| Compound | Space group | Theory | States at the Fermi level [per eV per atom] |
|---|---|---|---|
| Mg14ZrSn | Amm2 | r²SCAN | 0.44 |
| Nd5Si3C | P6_3/mcm, #193 | r²SCAN | 0.93 |